formula	space group	system	theory	remark	result
Zn2GeSiN4	Pc	+2.25% biaxial strain in (001), no Poisson relaxation	DFT (PBEsol)	-	orientationally averaged effective hole mass (harmonic average) 1.099 m0; ⟨σ_∥⟩ (tension positive) 9.599 GPa
Ge3S2Se	P-3m1	-	DFT (r2SCAN)	-	elastic tensor component C44 67.82 GPa; isotropic Poisson ratio (VRH) 0.207; polycrystalline longitudinal sound velocity 5.177 km s⁻¹; transverse wave speed c_T in a polycrystalline solid 3.147 km s⁻¹; θ_D from the mean sound velocity 378.6 K
Ga2LuAlO6	R3	[0001] axis strained by +2%, remaining dimensions unchanged	DFT (r2SCAN)	-	orientationally averaged effective hole mass (harmonic average) 2.153 m0
Ir2NiAgAl8	C222	-	MACE-MPA-0 (machine-learned potential)	without LO-TO splitting	maximum zone-center phonon frequency (no LO-TO splitting) 335 cm-1